Computed values

Formula	Symmetry	Functional	Result
ScCu4Ag	F-43m, cubic	r²SCAN	density of states at the Fermi level 0.59 per eV per atom
InVO(PO4)	P-1, triclinic	r²SCAN+U shifted to the HSE06 gap	direct-transition absorption onset at α = 1 × 10⁴ cm⁻¹ 3.05 eV; calculated E_onset − E_g 0.10 eV; direct-transition absorption onset at α = 10 × 10⁴ cm⁻¹ 3.11 eV; direct absorption coefficient at 589 nm 0.00 per μm; photovoltaic efficiency limit of a 0.5 μm film from direct optical transitions 2.9 %